DFT results

Task: estimate the HSE06 on r2SCAN geometries result for an O atom (bonded to 1 In and 2 Ga; 2.91 Å from the defect) at interstitial H (charge -1; as a hydroxyl; nearest metals Ga at 2.6 Å, In at 2.7 Å, In at 2.7 Å, In at 2.9 Å and Zn at 3.0 Å) in amorphous InGaZnO4 with a low mass density of 5.24 g cm⁻³ (remark: such values missed their lab check; a learned potential made the glass; metals trap two of the electrons, and in HSE06 such forms are almost never as stable as charge +1; includes a lasting rearrangement of the glass).
Answer: ¹⁷O NMR quadrupolar coupling parameter C_Q 5.49 MHz

Task: estimate the LAK on r2SCAN geometries result for an O atom (bonded to 3 In; 2.70 Å from the defect) at interstitial H (charge -1; as a hydroxyl; nearest metals Zn at 2.6 Å, In at 2.6 Å, Zn at 3.0 Å, In at 3.0 Å and In at 3.2 Å) in amorphous 5:1:3 indium-gallium-zinc oxide (remark: such values missed their lab check; a learned potential made the glass; it may ionize in a larger cell; metals trap two of the electrons, and in HSE06 such forms are almost never as stable as charge +1; includes a lasting rearrangement of the glass).
Answer: ¹⁷O NMR quadrupolar coupling parameter C_Q 5.59 MHz

Task: estimate the DFT-r2SCAN result for an O atom (bonded to 1 In, 1 Ga and 1 Zn at 1.88 to 2.09 Å) in amorphous 2:1:1 indium-gallium-zinc oxide (quenched, defect-free, sample ID 5) (remark: such values missed their lab check; a learned potential made the glass).
Answer: ¹⁷O NMR quadrupolar coupling parameter C_Q 5.41 MHz and electric field gradient asymmetry parameter 0.07